DFT results

Calculations on a platinum atom occupying a nickel lattice site (next to 8 Ni and 4 Si) in GaNi₆Si (#123) (x_Pt = 16.7%) with RPBE yield a M_tot per cell of 0.992 Bohr magnetons and a highest spin moment of any atom of 0.203 Bohr magnetons.
With r2SCAN, we obtain for a neutral oxygen vacancy defect (site 6 of 6) in Zn₅MgO₆ (#156) (36-atom supercell, referenced to the pure elements) (remark: doubtful: it includes the strain energy of another functional's geometry) an E_f of 5.95 eV.
With GLLB-SC, we obtain for BaCa2As2 (Cmc21) a hole effective mass (harmonic mean over directions) of 0.480 mₑ.
With PBE+D3(BJ), we obtain for the (010) facet of ZnHgBeTe₃ (#8) (8.5-Å-thick slab) (remark: doubtful: it includes the strain energy of another functional's geometry) a surface formation energy of 0.47 J m⁻².
Calculations on a molybdenum atom occupying a vanadium lattice site in VLuS₄ (#141) (sublattice concentration 1/6) with PBEsol (remark: doubtful: the moment doesn't fit the electron count, so bands are partly filled on this k-mesh) yield a M_tot per cell of 0.597 Bohr magnetons and a highest spin moment of any atom of 0.199 Bohr magnetons.
With PBEsol, we obtain for the (110) facet of Sn₂S₃Se (#44) (5.2-Å-thick slab) an EA of 4.68 eV.
With revPBE, we obtain for ZnCd (#187) a mean density of states in a window of roughly ±0.2 eV centred on EF of 0.305 states/eV per atom and an average Fermi velocity of 12.06 10⁵ m/s.
Calculations on the (112̄0) facet of ZnMgO₂ (#156) (6.6-Å-thick slab) with PBEsol (remark: doubtful: it includes the strain energy of another functional's geometry) yield a surface formation energy of 1.38 J m⁻².
With PBE, we obtain for PtHfSi₂ (#26) (ε_biaxial = -1.2%, strain plane (010) in the ordered-cell basis) (remark: doubtful: the average over energy may be far from the value at the Fermi level itself, and can even change the other way) a mean density of states in a window of roughly ±0.4 eV centred on EF of 0.456 states/eV per atom.
Calculations on the (010) facet of monoclinic gallium sesquisulfide (6.4-Å-thick slab) with PBEsol yield a surface formation energy of 0.43 J m⁻².
With PBE, we obtain for the (010) facet of CoFe₂ (#69) (4.0-Å-thick slab) a work function Φ of 4.27 eV.
Calculations on a freestanding sheet of ZnMgI₄ (#10) (1L) with PBE+D3(BJ) yield an average distance from each atom to its closest neighbor of 2.870 Å, a thickness d from the bottommost to the topmost atom of 3.353 Å, a lattice parameter a of 4.076 Å and a b lattice parameter of 7.078 Å.